Calculated properties

Within G0W0@ωB97X-D3(BJ)//ωB97X-D3(BJ), gaseous Me2O (name: dimethyl ether) is found to have an E_B of occupied level 1 (numbered from the HOMO, degenerate levels grouped) of 10.3 eV, an E_B of occupied level 2 (numbered from the HOMO, degenerate levels grouped) of 12.1 eV, an E_B of occupied level 3 (numbered from the HOMO, degenerate levels grouped) of 13.8 eV, an E_B of occupied level 4 (numbered from the HOMO, degenerate levels grouped) of 14.4 eV, an E_B of occupied level 5 (numbered from the HOMO, degenerate levels grouped) of 16.5 eV and an E_B of occupied level 6 (numbered from the HOMO, degenerate levels grouped) of 16.5 eV.
Within rev-vdW-DF2, adsorbed CH3CHCHC on Si–Ti-terminated C54-TiSi2(131) (lattice constants ordered a < b < c) (remark: this method missed its lab check) is found to have a reaction energy of formation from gaseous CH4 and gaseous H2 of 2.88 eV.
Within HSE06 on r²SCAN geometries, an O atom (bonded to 2 In, 1 Ga and 1 Zn; 3.20 Å from the defect) at an O vacancy (charge +2; the missing O was bonded to 1 In and 3 Zn; nearest metals Zn at 2.2 Å, In at 2.3 Å, Zn at 2.3 Å, Zn at 2.9 Å and Zn at 3.7 Å) in amorphous In-Ga-Zn oxide (In:Ga:Zn = 5:1:6) (remark: such values missed their lab check; a learned potential made the glass; includes a lasting rearrangement of the glass) is found to have a ¹⁷O NMR quadrupolar coupling parameter C_Q of -1.63 MHz.
Within RPBE at r²SCAN's lattice, the O_i–Al_Ga complex in beta-gallia (charge 0, at a 6-fold site of Ga and a 3-fold site of O, C1 symmetry, local vibrational mode: the only one, mainly a stretch of O-O) (remark: its lab check passed, but had no case like this) is found to have a harmonic mode frequency ω (80-site supercell, Brillouin zone sampled at one point) of 970 cm-1.
*MoO2Br → *MoOBr + *O on Mo5Si3(110) (Si-terminated) was studied in optB88-vdW//rev-vdW-DF2 (remark: this method puts whole depositions too far uphill), where its reaction energy with each species adsorbed separately equals -0.39 eV.
Within r2SCAN, Al in place of Si at the coincidence heterointerface of tetragonal MoSi2(110) and Si-terminated zinc-blende (3C) SiC(111) (on the most loosely packed Si site, 0.71 nm²/solute, 4:9 matched surface cells, rotated 0.1°, SiC strained by -2%/-2.3%) (remark: not checked against measurements; an idealized interface, with no sites tried inside the SiC) is found to have an energy change on moving the solute from a substitutional site in bulk MoSi2 to the segregation site of 0.03 eV.
Within B3LYP-D4/C-PCM, Si–H bond cleavage in SiH2(OH)-H by F⁻ in aqueous solution (3 added explicit waters, c(etchant) = 1 mol/L, along the associative path) (remark: this method missed its lab check) is found to have a G(top) − G(bottom) at 25 °C for the two points that set the ωB97M-V barrier of 107.4 kJ/mol.
The reaction Si-O + CH3OH → Si-OCH3 + H-O of one molecule with one Si-O bond in borophosphosilicate glass with three B and two P to 14 Si (modelled as Si28B6P4O75) (at one 1.61 Å bond picked as typical, with the attacked Si bonded to 4 O, and the leaving O to 2 Si at an angle of 137° to the bond) was studied in r²SCAN on r²SCAN+rVV10 geometries (remark: barely checked against measurements; the glass is a bond-switching model; probably about 0.2 eV too low, to judge by coupled cluster on molecules; the highest of 2 saddles), where its saddle-point energy (isolated molecule + pristine glass taken as zero) equals 2.08 eV and its E_act with respect to the molecule's most favorable state next to the bond equals 1.58 eV.
Within PBEsol ΔSCF on r²SCAN+rVV10 geometries, a C atom (in C12H10Co2O6; bonded to H, 2 C and 2 Co) of reacted dicobalt hexacarbonyl tert-butylacetylene (rearranged) on bare, unpassivated (10-10) AlN (adsorbed at an areal density of 0.59/nm²) (remark: its lab check passed, but had no case like this; other products may be lower; less sure, as electrons probably drifted into a level that the hole pulls down) is found to have a C 1s BE (vs. E_vac of the adsorbate-free surface, one-point calibration to experiment) of 290.40 eV.
c-C5H5(a) → c-[CCHCHCHCH](a) + H(a) on NiAl(100) (Al-terminated) was studied in optB88-vdW//rev-vdW-DF2 (remark: the same calculation in rev-vdW-DF2 missed its lab check; a much lower path may exist), where its forward barrier E_a,fwd, referenced to the adsorbed reactant equals 1.63 eV.
Within PBEsol, a single Pd adatom at a B step (with a triangular microfacet) of Al(111) (remark: the adatom is metastable, as it's lower once it enters or rearranges the surface) is found to have an E(step foot) − E(terrace) of -0.962 eV.
Within r²SCAN molecular dynamics, a recoil event initiated on the fluorine sublattice of aluminum trifluoride (α-AlF3 structure, PKA bonded to 2 Al, 176-atom cell, T = 0 K, PKA direction [-0.58 -0.37 0.94 1], 82° off the closest bond direction, path passing 0.9 Å from the F atom 2.8 Å downstream) (remark: not checked against measurements; from the kinematics of one head-on collision with a free atom) is found to have a threshold H ion energy for any lasting displacement damage of 94.1 eV, a threshold He ion energy for any lasting displacement damage of 31.3 eV, a threshold B ion energy for any lasting displacement damage of 19.5 eV, a threshold F ion energy for any lasting displacement damage of 18.0 eV, a threshold Ar ion energy for any lasting displacement damage of 20.6 eV and a threshold As ion energy for any lasting displacement damage of 27.9 eV.
Within binary-encounter-Bethe (BEB) theory on Hartree-Fock orbitals with an ωB97M-V threshold, gaseous SnHEt2 (name: diethylhydridotin) (remark: this method missed its lab check) is found to have a total electron-impact ionization cross section at the peak of 15.9 Å².
Ag on Zr's site in amorphous ZrB2 (mean over sites) was studied in PBEsol on r²SCAN geometries (remark: not checked against measurements; a learned potential made the glass), where its substitutional formation energy referenced to bulk Ag and bulk Zr equals 3.08 eV.
Within r²SCAN + one-dimensional multiphonon theory with HSE06 coupling, the C_O defect in A-lanthanum(III) oxide (net spin moment: 0 μB for charge +6, 1 μB for charge +5, metastable defect configuration for charge +6) (remark: one charge is never the lowest (negative U); an unsure charge correction; the host also self-traps holes; other routes probably dominate; the repulsion is overstated; such values missed their lab check badly, and real capture can be far faster) is found to have a hole-capture cross section of the +5 charge state at 300 K, direct multiphonon process of 1.4e-24 cm².
Within DD-RSH-CAM, the Ce_Al defect in monoclinic GaAl7N8 [Cm] (alloy with ordered site occupancy, 4b crystallographic site with 4 adjacent nitrogen atoms, 1.89 Å away on average) (remark: not checked against measurements) is found to have a highest stable charge state of 1 e and a lowest stable net charge of 0.00 e.